{"formula": "Ru₂Te₃", "sg": "R3̄, No. 148", "xc": "DFT-PBEsol", "E_f [eV atom⁻¹]": -0.12}
{"formula": "CaSb₃", "sg": "C2/m, No. 12", "xc": "MS-B86bl", "electronic DOS in a window of about ±0.4 eV centered on the Fermi energy [states/eV per atom]": 0.214}
{"formula": "SnTe₂(110) surface", "sg": "Pa3̄, No. 205", "case": "7.9 Å film", "xc": "DFT-r2SCAN", "remark": "doubtful: it includes the strain energy of another functional's geometry", "surface energy per unit area [J/m^2]": 0.17}
{"formula": "Co₂GeLaN", "sg": "Cmcm, No. 63", "xc": "DFT-r2SCAN", "mean atomic volume [Å^3/atom]": 14.6}
{"formula": "CaNbO₆Sr₂", "sg": "P2₁/c, No. 14", "xc": "BEEF-vdW", "electronic DOS in a window of about ±0.4 eV centered on the Fermi energy [states/eV per atom]": 1.013}
{"formula": "CaIrInGa2Al", "sg": "Pmma", "xc": "DFT-r2SCAN", "E_f [eV atom⁻¹]": -0.56}
{"formula": "Mg4PbSe5", "sg": "Imm2", "xc": "DFT-PBEsol", "E_f [eV atom⁻¹]": -1.01}
{"formula": "Ba2HgAsSb", "sg": "P-1", "case": "neutral Ba vacancy (3-fold site), 30-atom cell, from the pure elements", "xc": "optB88-vdW", "remark": "doubtful: it includes the strain energy of another functional's geometry", "ΔEf [eV]": 4.31}